First-principles data

When FeNbF₆ in P-1 is calculated with r2SCAN+U, the average partial charge on iron by Bader partitioning is 1.65 e, the average partial charge on niobium by Bader partitioning is 2.75 e and the average partial charge on fluorine by Bader partitioning is -0.73 e.
When Ti6ZnBi in Pm-3 is calculated with r2SCAN, the zz component of the Ti electric-field-gradient tensor in its principal axis system is -2.00 ×10²¹ V/m², the titanium electric field gradient (EFG) asymmetry parameter is 0.40, the magnitude of the Ti quadrupole coupling constant is 11.9 MHz, the maximum titanium nuclear quadrupole resonance (NQR) frequency is 2.52 MHz, the zz component of the Zn electric-field-gradient tensor in its principal axis system is -0.41 ×10²¹ V/m² and the zinc electric field gradient (EFG) asymmetry parameter is 0.00.
We ran r2SCAN+rVV10 on BaCa₂CdCl₈ in P2/m and found that its hole effective mass at 4° from [101] is 3.2 m0, its effective mass of holes in the b direction is 14 m0 and its hole effective mass at 5° from [10−1] is 18 m0.
When Ta₅GaB₂ in I4/mcm is calculated with r2SCAN, the second-order elastic constant C11 is 461 GPa, the second-order elastic constant C12 is 121 GPa, the second-order elastic constant C13 is 144 GPa, the second-order elastic constant C33 is 390 GPa, the second-order elastic constant C44 is 168 GPa and the second-order elastic constant C66 is 148 GPa.
We ran r2SCAN+rVV10 shifted to the HSE06 gap on C₁₃H₈Br₂INO in P-1 and found that its refractive index at 589 nm in a direction 35° from the a axis is 1.68, its principal refractive index at 589 nm (29° from b) is 2.10 and its refractive index at 589 nm at 33° to the c axis is 2.75.
We ran r2SCAN on PdPb₂ in I4/mcm and found that its resistivity × MFP, worst axis is 14.0 ×10⁻¹⁶ Ω m².
When Sr2YS3 in Fddd is calculated with r2SCAN+rVV10, the number of electrons in occupied 4d states per Y atom is 2.0, the number of electrons in occupied 3p states per S atom is 5.1 and the occupied S 3p band center relative to the Fermi level is -4.75 eV.
When Ba2In2Al in C2/m is calculated with r2SCAN, the resistivity × MFP, worst axis is 103 ×10⁻¹⁶ Ω m².
We ran r2SCAN+rVV10 on C₇H₉LiO₉S in P-1 and found that its effective mass of conduction electrons along a direction inclined 11° to the reciprocal lattice vector a* is 4.9 m0 and its m_e* at 5° from b is 9.2 m0.
We ran r2SCAN on Sr6InRu2O12 in C2/m and found that its Sr 4d partial density of states at the Fermi level per eV per Sr atom is 0.040, its In 5s partial density of states at the Fermi level per eV per In atom is 0.00, its In 5p partial density of states at the Fermi level per eV per In atom is 0.010, its Ru 4d partial density of states at the Fermi level per eV per Ru atom is 1.44 and its O 2p partial density of states at the Fermi level per eV per O atom is 0.11.
We ran r2SCAN on fluorite-type copper dialuminide and found that its absorptive part of the interband relative permittivity at 0.5 eV is 33, its absorptive part of the interband relative permittivity at 0.75 eV is 12, its absorptive part of the interband relative permittivity at 1 eV is 4.0, its absorptive part of the interband relative permittivity at 1.25 eV is 1.9, its absorptive part of the interband relative permittivity at 1.5 eV is 1.2 and its absorptive part of the interband relative permittivity at 2 eV is 3.8.
We ran r2SCAN on Y₃Mg₃CuGa₂ in P-62m and found that its second-order elastic constant C11 is 113 GPa, its second-order elastic constant C12 is 31.5 GPa, its second-order elastic constant C13 is 49.1 GPa, its second-order elastic constant C33 is 99.7 GPa and its second-order elastic constant C44 is 64.4 GPa.